Zr2NiZn16 (space group R3m) was studied in r²SCAN, where its mean Bader effective charge QB of Zr equals 1.47 e, its mean Bader effective charge QB of Ni equals -0.41 e and its mean Bader effective charge QB of Zn equals -0.16 e. MnNi14Ir (space group Amm2) was studied in r²SCAN, where its magnitude of ms(Mn) with SOC equals 3.44 μB, its magnitude of ms(Ir) with SOC equals 0.45 μB and its total spin moment (SOC included) equals 14.22 μB per formula unit. Within r²SCAN, TiRhIr2Al4 (space group R-3m) is found to have a dNN(Rh–Al) of 2.54 Å, a dNN(Ir–Al) of 2.57 Å and a dNN(Ti–Al) of 2.65 Å. AuRhF5 (space group C2/c) was studied in r²SCAN, where its principal component of the electric field gradient at the rhodium site equals 4.83 ×10²¹ V/m² and its EFG asymmetry parameter η at the Rh site equals 0.52. Ag2GeAsSe4 (space group P1) was studied in r²SCAN, where its principal component of the electric field gradient at the germanium site equals -6.29 ×10²¹ V/m², its EFG asymmetry parameter η at the Ge site equals 0.94, its abs(CQ) for Ge equals 29.8 MHz, its highest nuclear quadrupole resonance frequency of germanium equals 4.60 MHz, its principal component of the electric field gradient at the arsenic site equals -9.48 ×10²¹ V/m² and its EFG asymmetry parameter η at the As site equals 0.20. Within r2SCAN+rVV10, NaTlZrBr6 (space group P-31c) is found to have a volume per atom of 34 Å^3/atom. Within r²SCAN, BaZnGa3 (space group I-4m2) is found to have a computed electronic band gap of 0.0 eV. CuZnSi2O6 (space group C2/c) was studied in r2SCAN+U, where its net spin moment equals 0.0 μ_B/atom. Within r2SCAN+rVV10, CsRb2Sb2Br9 (space group P-3m1) is found to have an energy spacing of the two uppermost valence bands of 1.35 eV. Ti3AlC4 (space group Pm-3m) was studied in r²SCAN (remark: metallic, and in good metals electrons carry most of the heat), where its κel at 300 K from the Wiedemann–Franz relation equals 43 W m-1 K-1, its Pugh ratio (K/G) equals 1.59, its longitudinal sound velocity equals 10.0 km s⁻¹, its transverse sound velocity equals 5.86 km s⁻¹, its average sound speed v_avg equals 6.50 km s⁻¹, its characteristic Debye temperature Θ equals 896 K and its lower limit of lattice thermal conductivity equals 2.6 W m-1 K-1. Within r²SCAN, Co2VIn (space group P4/mmm) is found to have a number of electrons in occupied 3d states per Co atom of 7.8, an occupied Co 3d band center relative to the Fermi level of -2.61 eV, a number of electrons in occupied 3d states per V atom of 3.9, an occupied V 3d band center relative to the Fermi level of -2.51 eV, a number of electrons in occupied 5s states per In atom of 1.1 and an occupied In 5s band center relative to the Fermi level of -6.96 eV. Within HSE06, RbAgRuBr6 (space group C2) is found to have a computed electronic band gap of 1.2 eV. Within r2SCAN + spin-orbit coupling, CsNbV2O8 (space group P21/m) is found to have a spin-splitting energy ΔE (VB) of 0.00 meV, a valence-band spin-splitting strength αv of 0.00 eV Å, a spin splitting of the conduction band of 0.00 meV and a spin-splitting strength α in the conduction band of 0.00 eV Å. Within r²SCAN, Sr3Zn3Al2 (space group Cmcm) is found to have a modulus of elasticity in shear of 23.1 GPa, a modulus of elasticity of 57.1 GPa, a ν of 0.24, a crystal density of 4.10 g/cm³, a hydrostatic bulk modulus of 35.8 GPa and a universal elastic anisotropy (AU) of 0.21. half-Heusler HoPtBi was studied in r²SCAN, where its σ_abs/V for a small spherical nanoparticle in water at λ = 400–700 nm equals 10 μm²/μm³ and its σ_abs/V for a small spherical nanoparticle in water at λ = 700–1350 nm equals 2.5 μm²/μm³. Within r²SCAN, Y5Ir (space group C2/m) is found to have a single-crystal elastic constant C44 of 29.9 GPa, a single-crystal elastic constant C55 of 26.2 GPa, a single-crystal elastic constant C66 of 32.5 GPa, a single-crystal elastic constant C15 of -2.3 GPa, a single-crystal elastic constant C25 of -5.3 GPa and a single-crystal elastic constant C35 of 7.0 GPa.